Simulation summary

Y2Nd3Ge3(11-22) surface (space group P6_3/mcm); r²SCAN; surface energy per unit area: 1.03 J/m2
Pb5TlCs6Br18(-111) surface (space group P-1); r2SCAN+rVV10 (remark: perhaps lowered by a distortion); surface energy per unit area: 0.27 J/m2
AlVNb2(210) surface (space group Fm-3m); r2SCAN+rVV10; surface energy per unit area: 2.42 J/m2
AlCsAs2Se5(011) surface (space group P1); r²SCAN; surface energy per unit area: 0.28 J/m2
BHS(11-20) surface (space group R3m); r2SCAN+rVV10; surface energy per unit area: 0.50 J/m2
Pt2NiHf3(103) surface (space group Pnma), no spin; r²SCAN; surface energy per unit area: 1.94 J/m2
LiNa7(111) surface (space group Fm-3m); r²SCAN; surface energy per unit area: 0.24 J/m2
Zn2Pd2NiSr5(010) surface (space group Pnma), no spin; r²SCAN; surface energy per unit area: 0.68 J/m2
Zr5CN4(10-13) surface (space group P6_3/mmc); r²SCAN; surface energy per unit area: 2.26 J/m2
NbLaO4(11-1) surface (space group P2/c); r2SCAN+rVV10; surface energy per unit area: 0.91 J/m2
Be4Hg15GdAsSe19(010) surface (space group P1); r2SCAN+rVV10 (remark: perhaps lowered by a distortion); surface energy per unit area: 0.37 J/m2
LiAl2Te4 (space group P-3m1), (01-11) surface; r2SCAN+rVV10 (remark: perhaps lowered by a distortion); surface energy per unit area: 0.16 J/m2
Ga8Co9Sb2(-111) surface (space group P-1); r²SCAN; surface energy per unit area: 1.17 J/m2
B20 FeSi(201) surface; r²SCAN; surface energy per unit area: 2.25 J/m2
ZnGeTe2 (space group P3m1), (11-20) surface; r2SCAN+rVV10; surface energy per unit area: 0.44 J/m2
Sc3CoSb2 (space group Pnma), (101) surface; r²SCAN; surface energy per unit area: 0.99 J/m2
Co13Mn8As8(112) surface (space group I-4m2); r²SCAN; surface energy per unit area: 1.50 J/m2
AlPt5Zr(71-1) surface (space group C2/m); r²SCAN; surface energy per unit area: 1.81 J/m2
Ba4CsGe3(112) surface (space group I4/mcm); r2SCAN+rVV10; surface energy per unit area: 0.44 J/m2
Sb8Te(01-12) surface (space group P-3m1); r2SCAN+D4; surface energy per unit area: 0.41 J/m2
IrScO4(001) surface (space group P2_1/c); r²SCAN; surface energy per unit area: 1.33 J/m2
Pt5Ga3 (space group Pbam), (031) surface; r²SCAN; surface energy per unit area: 1.34 J/m2
Al2Ga3Zn3CdCsTe3Se9(-123) surface (space group P1); r2SCAN+rVV10; surface energy per unit area: 0.57 J/m2
Na3Ge3SbSi2O14(20-21) surface (space group P321); r²SCAN; surface energy per unit area: 1.32 J/m2